Simulation summary

formula; case; method; remark; result
BPSG dielectric containing three boron and two phosphorus atoms per 14 silicon atoms (represented by Si₂₈B₆P₄O₇₅); one CH4 molecule, most stable site in a single supercell, center 2.91 Å from the nearest unperturbed host atom, shortest guest–host distance d(H–O) = 2.40 Å, static; r2SCAN+rVV10; the glass is a bond-switching model; "7th highest harmonic normal-mode frequency of the gas species with the glass network fixed 1320 1/cm; 8th highest harmonic normal-mode frequency of the gas species with the glass network fixed 1310 1/cm; 9th highest harmonic normal-mode frequency of the gas species with the glass network fixed 1300 1/cm; 10th highest harmonic normal-mode frequency of the gas species with the glass network fixed 210 1/cm; 11th highest harmonic normal-mode frequency of the gas species with the glass network fixed 160 1/cm; 12th highest harmonic normal-mode frequency of the gas species with the glass network fixed 130 1/cm"
hydrogen-free silicon oxycarbide glass with 9 atomic percent carbon (simulated as Si₄₂C₁₀O₆₄); one CO2 molecule, saddle point at a single cell's diffusion bottleneck, in an Si9O9 ring, centered 2.43 Å from the closest atom of the guest-free glass, closest contact d(C–O) = 2.52 Å; r2SCAN+rVV10; "the glass is a bond-switching model; for the intact gas, which may also react with the glass"; "7th highest harmonic normal-mode frequency of the gas species with the glass network fixed 140 1/cm; 8th highest harmonic normal-mode frequency of the gas species with the glass network fixed 90 1/cm"
carbon-doped oxide (SiCOH) with two CH3 for every three Si (amorphous Si₂₇C₁₈O₄₅H₅₄ model); one N2 molecule, saddle point at a single cell's diffusion bottleneck, whose center is 1.83 Å from the closest atom of the guest-free glass, closest contact d(N–H) = 2.52 Å; r2SCAN+rVV10; "the glass is a bond-switching model; one of the path's saddles is unconfirmed, so the barrier may be too low; the top is approximate, as no saddle converged"; "rigid-host harmonic ω_max of the guest 2490 1/cm; ω_harm of the guest (2nd highest mode, fixed host) 170 1/cm; harmonic vibrational frequency of the guest's 3rd highest mode with the glass atoms frozen 160 1/cm; 4th highest harmonic normal-mode frequency of the gas species with the glass network fixed 100 1/cm; 5th highest harmonic normal-mode frequency of the gas species with the glass network fixed 60 1/cm"
densified vitreous SiO₂; one H2O molecule, saddle point at a single cell's diffusion bottleneck, in an Si7O7 ring, centered 2.16 Å from the closest atom of the guest-free glass, closest contact d(H–O) = 1.87 Å; r2SCAN+rVV10; "the glass is a bond-switching model; a lower path may be missing"; "7th highest harmonic normal-mode frequency of the gas species with the glass network fixed 290 1/cm; 8th highest harmonic normal-mode frequency of the gas species with the glass network fixed 240 1/cm"